First-principles data

## CsCNSe(100) surface [Pnma], slab thickness = 4.0 Å
HSEsol results
electron affinity: 1.46 eV

## Ba2HfS2Se2 [I4/mmm], (100) surface, 9.8 Å film
HSE06 results
electron affinity: 2.94 eV

## Fr2KAlCl6(110) surface [Fm-3m], slab thickness = 7.5 Å
PBEsol results
electron affinity: 2.11 eV

## B4P2AsSb(11-20) surface [R3m], slab thickness = 8.4 Å
r2SCAN+D4 results
electron affinity: 4.76 eV

## Al2BP3(100) surface [Imm2], slab thickness = 3.6 Å
HSE06 results
electron affinity: 3.65 eV

## MnSn4Te5(110) surface [I4], slab thickness = 6.9 Å
HSE06 results
remark: not the ground state
electron affinity: 3.34 eV

## MgCdO2(100) surface [Pmmn], slab thickness = 9.4 Å
PBEsol results
electron affinity: 4.42 eV

## BaSrSi(110) surface [F-43m], slab thickness = 5.5 Å
r2SCAN+SOC results
electron affinity: 2.09 eV

## AgBS2(100) surface [P2_1], slab thickness = 13.0 Å
HISS results
electron affinity: 4.00 eV

## ScSeS(001) surface [C2/m], slab thickness = 15.1 Å
HSE06 results
electron affinity: 4.02 eV

## ilmenite NiTiO3(11-20) surface [R-3], slab thickness = 5.0 Å
HSE06 results
remark: not the ground state
electron affinity: 3.97 eV

## InGa2TeSe2 [Cm], 2D form, layer count 1
rVV10 results
remark: doubtful
electron affinity: 4.38 eV

## Pb3SSeTe(100) surface [C2/m], slab thickness = 13.0 Å
HSE06 results
electron affinity: 3.54 eV

## BiSbSe2Te [P2_1/m], 2D form, 2 monolayers
rVV10 results
electron affinity: 5.06 eV

## PbCl2-type EuCl2(010) surface, slab thickness = 6.6 Å
PBEsol results
electron affinity: 2.99 eV

## CaNi2O5(100) surface [Pmmn], slab thickness = 3.6 Å
PBEsol results
electron affinity: 5.00 eV

## InGaBi2(110) surface [I-42d], slab thickness = 4.6 Å
BEEF-vdW results
electron affinity: 3.92 eV

## orthorhombic CaTiO3 [Pnma], (001) surface, 8.0 Å film
r2SCAN results
electron affinity: 3.72 eV

## LaAgPb(11-20) surface [P6_3mc], slab thickness = 4.9 Å
r2SCAN+SOC results
electron affinity: 3.67 eV

## InGaTe2 [P3m1], sheet, 1 layer
HSE06+D3 results
remark: doubtful
electron affinity: 3.67 eV

## Ca2Pb(100) surface [Pnma], slab thickness = 7.4 Å
HSEsol results
electron affinity: 2.59 eV

## Cu2SnTe3(010) surface [Imm2], slab thickness = 6.4 Å
r2SCAN results
electron affinity: 4.73 eV

## La2Ti2O7(110) surface [C2/m], slab thickness = 17.3 Å
PBEsol results
electron affinity: 2.36 eV

## Li2HfCl6 [R-3], 2D form, 2 monolayers
HSE06+D3 results
electron affinity: 3.42 eV

## CaTiF6 [Fm-3m], (001) surface, 4.1 Å film
r2SCAN results
electron affinity: 4.34 eV

## MgCd2S2Se(100) surface [Imm2], slab thickness = 6.2 Å
PBEsol+D3 results
electron affinity: 3.98 eV

## NbCuTe2(010) surface [P2_1/m], slab thickness = 5.7 Å
r2SCAN+SOC results
electron affinity: 4.29 eV

## PbF3 [Fm-3m], (001) surface, 4.5 Å film
PBEsol results
electron affinity: 5.48 eV

## HgZn2S3(100) surface [Imm2], slab thickness = 7.8 Å
PBEsol results
electron affinity: 4.23 eV

## In4PSb3 [R3m], (11-20) surface, 11.2 Å film
r2SCAN results
electron affinity: 4.02 eV

## CuGePS(11-20) surface [R3m], slab thickness = 3.7 Å
r2SCAN+rVV10+SOC results
electron affinity: 4.18 eV

## HgMgTe2(11-20) surface [R3m], slab thickness = 6.9 Å
PBEsol results
electron affinity: 3.98 eV